First-principles data

Formula	Space group	System	Theory	Result
HfZr2VTe8	P2/m, no. 10	-	rVV10	net magnetic moment μ 0.1 μB/atom
Sc4CP2	I4/mmm, no. 139	-	r2SCAN+SOC	formation energy from the elements -1.1 eV/atom
AgSbS16F6	C2/c	at 0.5 GPa	DFT-LDA	direction-averaged hole mass m_h (harmonic mean) 2.283 m0
CoPtNiSi3	Pmm2, no. 25	ε_biax = -0.5% in the (100) plane	TPSS	average DOS within approximately ±0.2 eV of the Fermi level 0.544 states/eV per atom
WRh2	I4/mmm	-	HSE12s	average DOS within approximately ±0.2 eV of the Fermi level 0.515 states/eV per atom; ⟨v_F⟩ 7.383 10⁵ m/s; modulus of rigidity (Hill average) 148.3 GPa; VRH-averaged elastic modulus E 382.4 GPa; stiffness matrix element C11 571.5 GPa; stiffness matrix element C12 147.9 GPa
Hf3InP	Cmcm, no. 63	uniaxial [010] strain of +0.8%	HSE06 hybrid DFT	volume 21 Å³/atom
Ru3Co	Imm2, no. 44	-	r2SCAN+rVV10	net magnetic moment μ 0.3 μB/atom
SnZrO3	P4mm	+0.5% uniaxial strain along [110]	r2SCAN meta-GGA	direction-averaged hole mass m_h (harmonic mean) 0.549 m0